According to CCSD(T)//ωB97X-D3(BJ), the gas-phase dissociative ionization e⁻ + SbH2(SMe) → SbH(SMe)⁺ + H + 2 e⁻ (remark: not checked against measurements) has a 0 K thermochemical threshold energy of 10.04 eV.
At the r2SCAN level, an O atom (neighbours In at 2.08 Å (which has 6 O), In at 2.18 Å (6 O), In at 2.26 Å (6 O), In at 2.63 Å (5 O); 2.6 Å from the defect) at an O vacancy (charge 0; the missing O was bonded to 2 In and 1 Zn; nearest metals In at 1.7 Å, In at 1.9 Å, Zn at 2.1 Å, In at 3.4 Å and In at 3.5 Å) in In-Ga-Zn oxide (amorphous, 10:1:1 metal atomic ratio) (remark: such values missed their lab check; a learned potential made the glass; it may ionize in a larger cell) shows a ¹⁷O quadrupolar coupling constant C_Q of 1.10 MHz and an EFG tensor asymmetry of 0.34.
According to r2SCAN+rVV10, one Ar atom in Al2SiO5 in non-crystalline form (bottleneck in one glass cell, saddle-point geometry, ring composition 5 Al + 2 Si + 7 O, center-to-nearest-atom distance 1.48 Å in the unperturbed host, shortest contact r(Ar···O) = 2.46 Å) (remark: a learned potential made the glass; bonds of the glass change) has a harmonic wavenumber ν̃ of the highest-frequency guest mode in a rigid glass matrix of 300 cm⁻¹ and a 2nd highest harmonic normal-mode frequency of the gas species with the glass network fixed of 190 cm⁻¹.
At the rev-vdW-DF2 level, the reaction Cu(acac)2* → Cu(CH3C(O)CHC(CH2)O)(acac)* + H* on Al-terminated θ-CuAl2(001) (acac: acetylacetonate) (remark: it probably has a faster way to split) shows a transition-state C–H bond length for the bond being broken of 1.62 angstrom, a rigid-slab imaginary frequency at the first-order saddle point, given as a positive number of 1008 cm⁻¹, a net Bader charge of the adsorbate at the transition state of -3.13 e and a ΔE_ZPE‡ for the forward reaction of -0.15 eV.